metallic rhodium (Rh) [Fm-3m], under a constant hydrostatic tension of 2 GPa, in tension along [111], other stresses relaxed, stress and strain counted from the hydrostatic state / RPBE (remark: past the first instability in r2SCAN) / true tensile stress (at 10% tensile strain): 26.8 GPa / true tensile stress (at 12.5% tensile strain): 29.6 GPa / true tensile stress (at 15% tensile strain): 31.3 GPa / true tensile stress (at 17.5% tensile strain): 32.3 GPa / true tensile stress (at 20% tensile strain): 32.6 GPa / true tensile stress (at 22.5% tensile strain): 32.4 GPa
cobalt disilicide (CoSi2) [Fm-3m], fluorite-type structure, under a constant hydrostatic tension of 2 GPa, in tension along [100], other stresses relaxed, stress and strain counted from the hydrostatic state / r²SCAN (remark: run without spin, though a magnetic state lies lower at the highest stress) / true tensile stress (at 1% tensile strain): 1.33 GPa / true tensile stress (at 2.5% tensile strain): 3.12 GPa / true tensile stress (at 5% tensile strain): 5.86 GPa / true tensile stress (at 7.5% tensile strain): 8.39 GPa / true tensile stress (at 10% tensile strain): 10.7 GPa / true tensile stress (at 12.5% tensile strain): 12.6 GPa
carbon (C) [Fd-3m], under a constant hydrostatic pressure of 8 GPa, in tension along [100], other stresses relaxed, stress and strain counted from the hydrostatic state / RPBE / true tensile stress (at 15% tensile strain): 132.8 GPa / true tensile stress (at 17.5% tensile strain): 149.1 GPa / true tensile stress (at 20% tensile strain): 163.3 GPa / true tensile stress (at 22.5% tensile strain): 175.9 GPa / true tensile stress (at 25% tensile strain): 186.6 GPa / true tensile stress (at 27.5% tensile strain): 195.6 GPa
Si [Fd-3m], ordered alloy with Zn on 1 of 16 Si sites, neutral Si15Zn cell of symmetry F-43m, in tension along [111], other stresses relaxed / RPBE / true tensile stress (at 1% tensile strain): 1.18 GPa / true tensile stress (at 2.5% tensile strain): 2.75 GPa / true tensile stress (at 5% tensile strain): 5.34 GPa / true tensile stress (at 7.5% tensile strain): 8.28 GPa / true tensile stress (at 10% tensile strain): 11.2 GPa / true tensile stress (at 12.5% tensile strain): 13.7 GPa
Ir [Fm-3m], in uniaxial strain normal to (110), lateral lattice held / r²SCAN / true tensile stress (at 1.2% tensile strain): 8.10 GPa / true tensile stress (at 3% tensile strain): 18.4 GPa / true tensile stress (at 6% tensile strain): 31.2 GPa / true tensile stress (at 9% tensile strain): 39.6 GPa
NiSi [Pnma], MnP-type structure, axes b < a < c, in tension along [011], other stresses relaxed / r²SCAN (remark: not well converged with the k-mesh, so an early peak may not be real) / true tensile stress (at 1% tensile strain): 2.38 GPa / true tensile stress (at 2.5% tensile strain): 5.59 GPa / true tensile stress (at 5% tensile strain): 9.01 GPa / true tensile stress (at 6.2% tensile strain): 9.81 GPa / true tensile stress (at 7.5% tensile strain): 9.84 GPa
germanium (Ge) [Fd-3m], under a constant hydrostatic pressure of 8 GPa, in tension along [111], other stresses relaxed, stress and strain counted from the hydrostatic state / r²SCAN / true tensile stress (at 1% tensile strain): 1.83 GPa / true tensile stress (at 2.5% tensile strain): 4.54 GPa / true tensile stress (at 5% tensile strain): 8.84 GPa / true tensile stress (at 7.5% tensile strain): 12.7 GPa / true tensile stress (at 10% tensile strain): 16.0 GPa / true tensile stress (at 12.5% tensile strain): 18.5 GPa
silicon dioxide (SiO2) [P3121], α-quartz structure, in tension along [10-1-1], other stresses relaxed / RPBE (remark: the indices depend on the axes' setting, which may be turned 180° about c from the usual one) / true tensile stress (at 1% tensile strain): 1.06 GPa / true tensile stress (at 1.75% tensile strain): 1.71 GPa
aluminium nitride (AlN) [P63mc], ordered B-for-Al substitution (1 per 6 Al sites), wurtzite structure, neutral Al5BN6 cell of symmetry P31m, in tension along [0001], other stresses relaxed / r²SCAN (remark: past the peak, where the crystal may have given way) / true tensile stress (at 9.1% tensile strain): 26.6 GPa
molybdenum (Mo) [Im-3m], in uniaxial strain normal to (100), lateral lattice held / GGA-PBEsol (remark: past the first instability in r2SCAN) / true tensile stress (at 30% tensile strain): 46.2 GPa / true tensile stress (at 33% tensile strain): 45.7 GPa / true tensile stress (at 36% tensile strain): 44.8 GPa
trisilicon tetranitride (Si3N4) [P63/m], β-Si3N4-type structure, in tension along [2-1-13], other stresses relaxed / r²SCAN / true tensile stress (at 1% tensile strain): 3.15 GPa / true tensile stress (at 2.5% tensile strain): 7.89 GPa / true tensile stress (at 5% tensile strain): 15.7 GPa / true tensile stress (at 7.5% tensile strain): 23.2 GPa / true tensile stress (at 10% tensile strain): 30.2 GPa / true tensile stress (at 12.5% tensile strain): 36.6 GPa
wolfram (W) [Im-3m], in tension along [221], other stresses relaxed / GGA-PBEsol / true tensile stress (at 15% tensile strain): 34.7 GPa / true tensile stress (at 17.5% tensile strain): 37.9 GPa / true tensile stress (at 20% tensile strain): 40.3 GPa / true tensile stress (at 22.5% tensile strain): 42.1 GPa / true tensile stress (at 25% tensile strain): 43.0 GPa / true tensile stress (at 27.5% tensile strain): 42.8 GPa
tantalum metal (Ta) [Im-3m], under a constant hydrostatic pressure of 4 GPa, in tension along [111], other stresses relaxed, stress and strain counted from the hydrostatic state / GGA-PBEsol (remark: past the first instability in r2SCAN) / true tensile stress (at 37.5% tensile strain): 32.3 GPa / true tensile stress (at 40% tensile strain): 30.5 GPa
gallium(III) arsenide (GaAs) [F-43m], under a constant hydrostatic pressure of 8 GPa, in tension along [111], other stresses relaxed, stress and strain counted from the hydrostatic state / r²SCAN / true tensile stress (at 1% tensile strain): 1.64 GPa / true tensile stress (at 2.5% tensile strain): 4.16 GPa / true tensile stress (at 5% tensile strain): 8.13 GPa / true tensile stress (at 7.5% tensile strain): 11.8 GPa / true tensile stress (at 10% tensile strain): 15.2 GPa / true tensile stress (at 12.5% tensile strain): 18.1 GPa
tungsten monocarbide (WC) [P-6m2], WC-type structure, in tension along [2-1-10], other stresses relaxed / r²SCAN / true tensile stress (at 1% tensile strain): 6.21 GPa / true tensile stress (at 2.5% tensile strain): 14.8 GPa / true tensile stress (at 5% tensile strain): 27.1 GPa / true tensile stress (at 7.5% tensile strain): 38.0 GPa / true tensile stress (at 10% tensile strain): 47.0 GPa / true tensile stress (at 12.5% tensile strain): 54.0 GPa
aluminium arsenide (AlAs) [F-43m], in tension along [100], other stresses relaxed / RPBE / true tensile stress (at 30% tensile strain): 20.8 GPa / true tensile stress (at 32.5% tensile strain): 21.1 GPa / true tensile stress (at 35% tensile strain): 20.9 GPa / true tensile stress (at 37.5% tensile strain): 19.6 GPa
PtAl2 [Fm-3m], fluorite-type structure, in tension along [111], other stresses relaxed / RPBE / true tensile stress (at 15% tensile strain): 11.9 GPa
gallium(III) nitride (GaN) [P63mc], wurtzite structure, in tension along [0001], other stresses relaxed / RPBE / true tensile stress (at 1% tensile strain): 3.09 GPa / true tensile stress (at 2.5% tensile strain): 7.65 GPa / true tensile stress (at 5% tensile strain): 14.6 GPa / true tensile stress (at 7.5% tensile strain): 20.5 GPa / true tensile stress (at 10% tensile strain): 24.7 GPa / true tensile stress (at 12.5% tensile strain): 26.1 GPa
Cu [Fm-3m], under a constant hydrostatic pressure of 4 GPa, in tension along [100], other stresses relaxed, stress and strain counted from the hydrostatic state / RPBE (remark: past the first instability in r2SCAN) / true tensile stress (at 25% tensile strain): 22.4 GPa / true tensile stress (at 27.5% tensile strain): 23.6 GPa / true tensile stress (at 30% tensile strain): 24.5 GPa / true tensile stress (at 32.5% tensile strain): 25.2 GPa / true tensile stress (at 35% tensile strain): 25.6 GPa / true tensile stress (at 37.5% tensile strain): 25.8 GPa
tungsten silicide (WSi2) [I4/mmm], C11b structure, in tension along [100], other stresses relaxed / GGA-PBEsol (remark: past the first instability in r2SCAN) / true tensile stress (at 14.2% tensile strain): 36.2 GPa / true tensile stress (at 15% tensile strain): 35.8 GPa / true tensile stress (at 15.6% tensile strain): 35.4 GPa / true tensile stress (at 16.2% tensile strain): 34.2 GPa / true tensile stress (at 17.5% tensile strain): 31.6 GPa
carborundum (SiC) [P63mc], 4H polytype, in tension along [2-1-13], other stresses relaxed / RPBE / true tensile stress (at 15% tensile strain): 44.5 GPa / true tensile stress (at 16.1% tensile strain): 44.7 GPa / true tensile stress (at 17.5% tensile strain): 44.3 GPa / true tensile stress (at 20% tensile strain): 40.3 GPa
ruthenium monoaluminide (RuAl) [Pm-3m], under a constant hydrostatic pressure of 4 GPa, in tension along [100], other stresses relaxed, stress and strain counted from the hydrostatic state / r²SCAN / true tensile stress (at 1% tensile strain): 2.49 GPa / true tensile stress (at 2.5% tensile strain): 6.02 GPa / true tensile stress (at 5% tensile strain): 11.4 GPa / true tensile stress (at 7.5% tensile strain): 16.2 GPa / true tensile stress (at 10% tensile strain): 20.4 GPa / true tensile stress (at 12.5% tensile strain): 24.0 GPa
aluminium oxide (Al2O3) [R-3c], corundum-type structure, in tension along [2-1-10], other stresses relaxed / r²SCAN / true tensile stress (at 1% tensile strain): 4.26 GPa / true tensile stress (at 2.5% tensile strain): 10.5 GPa / true tensile stress (at 5% tensile strain): 20.2 GPa / true tensile stress (at 7.5% tensile strain): 28.5 GPa / true tensile stress (at 10% tensile strain): 35.2 GPa / true tensile stress (at 12.5% tensile strain): 39.6 GPa
La2O3 [P-3m1], A-type structure, in tension along [0001], other stresses relaxed / r²SCAN / true tensile stress (at 15% tensile strain): 11.3 GPa / true tensile stress (at 16.2% tensile strain): 11.2 GPa / true tensile stress (at 17.5% tensile strain): 10.8 GPa